{"formula": "La6Ru2Au", "sg": "C2/m", "xc": "r2SCAN", "absorption of a small sphere in water (400 to 700 nm) [μm²/μm³]": 15, "absorption of a small sphere in water (700 to 1350 nm) [μm²/μm³]": 5.0}
{"formula": "hexagonal Y3C2Sb", "sg": "P6_3/mmc, #194", "xc": "r2SCAN", "absorption of a small sphere in water (400 to 700 nm) [μm²/μm³]": 21, "absorption of a small sphere in water (700 to 1350 nm) [μm²/μm³]": 8.5}
{"formula": "tetragonal ScTaGa", "sg": "P4/nmm, #129", "xc": "r2SCAN", "absorption of a small sphere in water (400 to 700 nm) [μm²/μm³]": 17, "absorption of a small sphere in water (700 to 1350 nm) [μm²/μm³]": 4.2}
{"formula": "ScZrRhZn", "sg": "F-43m", "xc": "r2SCAN", "absorption of a small sphere in water (400 to 700 nm) [μm²/μm³]": 17, "absorption of a small sphere in water (700 to 1350 nm) [μm²/μm³]": 6.6}
{"formula": "orthorhombic ordered Hf0.5Zr0.5Al", "sg": "Amm2, #38", "xc": "r2SCAN", "absorption of a small sphere in water (400 to 700 nm) [μm²/μm³]": 15, "absorption of a small sphere in water (700 to 1350 nm) [μm²/μm³]": 6.2}
{"formula": "Ce2SbO2", "sg": "I4/mmm", "xc": "r2SCAN", "absorption of a small sphere in water (400 to 700 nm) [μm²/μm³]": 18, "absorption of a small sphere in water (700 to 1350 nm) [μm²/μm³]": 9.0}
{"formula": "hexagonal Y3IrPd2Al3", "sg": "P-62m, #189", "xc": "r2SCAN", "absorption of a small sphere in water (400 to 700 nm) [μm²/μm³]": 21, "absorption of a small sphere in water (700 to 1350 nm) [μm²/μm³]": 7.0}
{"formula": "Hf3C2N", "sg": "P-3m1", "xc": "r2SCAN", "absorption of a small sphere in water (400 to 700 nm) [μm²/μm³]": 17, "absorption of a small sphere in water (700 to 1350 nm) [μm²/μm³]": 14}